First-principles data

Within PBEsol, Ba1 N2 Zr1 (space group P4/nmm) is found to have an atomic volume of 17.8 Å3/atom.
K2NbAsO6 (space group Fm-3m) was studied in vdW-DF3-opt1, where its calculated smallest direct gap equals 1.815 eV.
Within WC, Na2MoOF5 (space group I4mm) is found to have a heat of formation of -2.50 eV/atom.
Within PBEsol, C3 Ge2 Si3 Sn4 (space group P1) (remark: doubtful: it relaxed to a cell whose proportions differ from the given one's by over 8%) is found to have a calculated bandgap of 0.00 eV.
Within r2SCAN, TiSiO₄ (titanium orthosilicate) (space group Cmmm) (pressure: 10 GPa) (remark: without LO-TO splitting) is found to have a highest-frequency Γ mode without LO–TO splitting of 918 1/cm.
Ta₂GaC MAX phase was studied in HSE06, where its heat of formation equals -0.65 eV/atom.
Pt2Zn5Au (space group I4/mmm) was studied in PBEsol, where its heat of formation equals -0.34 eV/atom.
Ag1 Ga1 Mg2 Se4 (space group I4̄2m) was studied in r2SCAN (remark: doubtful), where its directionally averaged hole effective mass (harmonic mean) equals 0.591 m_e.
Within HSE06, ordered Sc₀.₆Al₀.₄N (space group R3̄m) ((0001) in-plane biaxial strain of +3%, no out-of-plane cell relaxation) is found to have a minimum optical phonon frequency ω_min at the Γ point (imaginary modes negative) of 114.1 1/cm.
I6 Mg1 Pb2 (space group P3̄1m) was studied in SCAN+rVV10, where its electron effective mass equals 0.41 m_e.
Within SevenNet-0 (machine-learned potential), Al1 Zn3 Zr2 (space group Pmm2) is found to have a bulk modulus K of 107 GPa.
Mo1 Pt1 Se4 (space group P6̄m2) was studied in LDA, where its heat of formation equals -0.30 eV/atom.
Within r2SCAN, Nb1 Si4 Ti1 (space group C2/m) is found to have an atomic volume of 14.3 Å3/atom.
Within HSE06, Cu1 Pt7 (space group Fm3̄m) (remark: doubtful) is found to have a density of electronic states g(E) within roughly 0.2 eV on either side of the Fermi level of 0.782 states/eV per atom.
Within GFN1-xTB (tight binding), white tin (tin) (+1% strain applied along the [100] axis) (remark: doubtful) is found to have a minimum optical phonon frequency ω_min at the Γ point (imaginary modes negative) of 99.95 1/cm.
Au5 Pt3 (space group P4/mmm) was studied in r2SCAN, where its density of electronic states g(E) within roughly 0.2 eV on either side of the Fermi level equals 0.463 states/eV per atom.